Task: estimate the PBEsol result for indium(I) sulfide (In2S) in No. 164 (remark: doubtful).
Answer: electronic DOS in a window of about ±0.4 eV centered on the Fermi energy 0.348 states/eV per atom

Task: estimate the optB88-vdW result for V3Si5Ge in No. 5.
Answer: electronic DOS in a window of about ±0.4 eV centered on the Fermi energy 0.474 states/eV per atom